First-principles data

In(101) coating on brookite-type TiO₂(110) | r2SCAN+rVV10 (remark: this method failed a lab check: a work of adhesion's change between two substrates) | work of separation: 0.58 J/m² | work of adhesion (at most twice the metal's surface energy): 0.58 J/m² | contact angle: 83 degrees
fcc Ni(111)/delafossite PtCoO₂(0001) junction | r2SCAN+rVV10 | work of separation: 5.53 J/m² | shortest distance across: 2.36 Å | contact potential: -0.23 eV
I4/mmm Pt2Si(100) on P43212 Cu2S(101) | r2SCAN+rVV10 (remark: this method failed a lab check: work of separation) | work of separation: 1.75 J/m²
rhombohedral RbHoO₂(101̄4)/orthorhombic Sr₂SnS₄(100) junction | r2SCAN+rVV10 | work of separation: 0.60 J/m² | shortest distance across: 2.30 Å | interface dipole: -0.54 eV
α2-Ti₃Al(0001)/fcc Th(110) junction | r2SCAN+rVV10 | work of separation: 2.78 J/m² | shortest distance across: 2.64 Å | contact potential: 1.18 eV
Fm-3m Rb2S(111) on Amm2 BaTiO3(100) | r2SCAN+rVV10 | work of separation: 0.83 J/m² | shortest distance across: 2.37 Å | interface dipole: -2.51 eV
tetragonal Ti₅Si₄(001)/half-Heusler ThNiSn(100) junction | r2SCAN+rVV10 (remark: this method failed a lab check: work of separation) | work of separation: 3.29 J/m²
I4/mmm TiAl3(101) on Fm-3m K2Te(111) | r2SCAN+rVV10 (remark: this method failed a lab check: work of separation) | work of separation: 0.44 J/m²
Cd(0001) coating on corundum-type Al₂O₃(112̄0) | r2SCAN+rVV10 (remark: this method failed a lab check: a work of adhesion's change between two substrates) | work of separation: 0.59 J/m² | work of adhesion (at most twice the metal's surface energy): 0.59 J/m² | contact angle: 74 degrees
P-3m1 Ta2C(0001) on Fm-3m Th(111) | r2SCAN+rVV10 | work of separation: 3.55 J/m² | shortest distance across: 3.00 Å | contact potential: 1.47 eV
SiC(110) [F4̄3m]/rhombohedral CuGaO₂(011̄2) junction | r2SCAN+rVV10 | work of separation: 2.08 J/m² | shortest distance across: 1.67 Å | interface dipole: 0.25 eV
Cmcm VB(010) on Pmn21 Cu2MgSiS4(010) | r2SCAN+rVV10 (remark: this method failed a lab check: work of separation) | work of separation: 2.11 J/m²